Calculated properties

Nb2Ru3Ga (space group Cmmm) / r²SCAN / plasma energy: 3.47 eV / RMS Fermi velocity: 3.29 ×10⁵ m/s / product of electrical resistivity ρ and carrier mean free path λ: 15.2 ×10⁻¹⁶ Ω m² / ω_p,min: 1.72 eV / max. plasma freq.: 4.51 eV / ρλ product along the best axis: 9.12 ×10⁻¹⁶ Ω m²
La3BiN (space group P63/mmc) / r2SCAN+rVV10 / plasma energy: 2.96 eV / RMS Fermi velocity: 3.86 ×10⁵ m/s / product of electrical resistivity ρ and carrier mean free path λ: 23.7 ×10⁻¹⁶ Ω m² / ω_p,min: 2.89 eV / max. plasma freq.: 3.09 eV / ρλ product along the best axis: 20.0 ×10⁻¹⁶ Ω m²
Hf4PdZn3 (space group P4/mmm) / r²SCAN / plasma energy: 2.93 eV / RMS Fermi velocity: 3.45 ×10⁵ m/s / product of electrical resistivity ρ and carrier mean free path λ: 22.4 ×10⁻¹⁶ Ω m² / ω_p,min: 2.04 eV / max. plasma freq.: 3.28 eV / ρλ product along the best axis: 18.3 ×10⁻¹⁶ Ω m²
Cs8Au5At (space group I-4) / r²SCAN / plasma energy: 0.99 eV / RMS Fermi velocity: 1.47 ×10⁵ m/s / product of electrical resistivity ρ and carrier mean free path λ: 77.4 ×10⁻¹⁶ Ω m² / ω_p,min: 0.91 eV / max. plasma freq.: 1.03 eV / ρλ product along the best axis: 72.8 ×10⁻¹⁶ Ω m²
EuMn2As2 (space group P-3m1) / r²SCAN / plasma energy: 0.74 eV / RMS Fermi velocity: 1.86 ×10⁵ m/s / product of electrical resistivity ρ and carrier mean free path λ: 175 ×10⁻¹⁶ Ω m² / ω_p,min: 0.59 eV / max. plasma freq.: 0.80 eV / ρλ product along the best axis: 152 ×10⁻¹⁶ Ω m²
YAg2Sn2 (space group P4/nmm) / r²SCAN / plasma energy: 4.09 eV / RMS Fermi velocity: 7.17 ×10⁵ m/s / product of electrical resistivity ρ and carrier mean free path λ: 23.1 ×10⁻¹⁶ Ω m² / ω_p,min: 1.65 eV / max. plasma freq.: 4.87 eV / ρλ product along the best axis: 16.6 ×10⁻¹⁶ Ω m²
Ca6GaGe2 (space group Immm) / r²SCAN / plasma energy: 2.07 eV / RMS Fermi velocity: 3.20 ×10⁵ m/s / product of electrical resistivity ρ and carrier mean free path λ: 53.1 ×10⁻¹⁶ Ω m² / ω_p,min: 1.08 eV / max. plasma freq.: 3.22 eV / ρλ product along the best axis: 33.0 ×10⁻¹⁶ Ω m²
TbFe2Si2 (space group I4/mmm) / r²SCAN / plasma energy: 3.94 eV / RMS Fermi velocity: 6.00 ×10⁵ m/s / product of electrical resistivity ρ and carrier mean free path λ: 21.9 ×10⁻¹⁶ Ω m² / ω_p,min: 3.43 eV / max. plasma freq.: 4.80 eV / ρλ product along the best axis: 16.7 ×10⁻¹⁶ Ω m²
Ag3MnF8 (space group R-3) / r2SCAN+U / plasma energy: 1.16 eV / RMS Fermi velocity: 1.24 ×10⁵ m/s / product of electrical resistivity ρ and carrier mean free path λ: 50.0 ×10⁻¹⁶ Ω m² / ω_p,min: 0.87 eV / max. plasma freq.: 1.28 eV / ρλ product along the best axis: 44.9 ×10⁻¹⁶ Ω m²
ordered Ta0.5Nb0.5Al (space group P4/mmm) / r²SCAN / plasma energy: 5.35 eV / RMS Fermi velocity: 6.68 ×10⁵ m/s / product of electrical resistivity ρ and carrier mean free path λ: 12.5 ×10⁻¹⁶ Ω m² / ω_p,min: 4.49 eV / max. plasma freq.: 6.74 eV / ρλ product along the best axis: 8.58 ×10⁻¹⁶ Ω m²
Ba6PtAu2 (space group P21/c) / r²SCAN / plasma energy: 1.53 eV / RMS Fermi velocity: 2.30 ×10⁵ m/s / product of electrical resistivity ρ and carrier mean free path λ: 52.1 ×10⁻¹⁶ Ω m² / ω_p,min: 1.37 eV / max. plasma freq.: 1.64 eV / ρλ product along the best axis: 46.6 ×10⁻¹⁶ Ω m²
Ta5Rh4Pd (space group P4/mmm) / r²SCAN / plasma energy: 6.20 eV / RMS Fermi velocity: 5.68 ×10⁵ m/s / product of electrical resistivity ρ and carrier mean free path λ: 7.62 ×10⁻¹⁶ Ω m² / ω_p,min: 5.21 eV / max. plasma freq.: 6.64 eV / ρλ product along the best axis: 6.68 ×10⁻¹⁶ Ω m²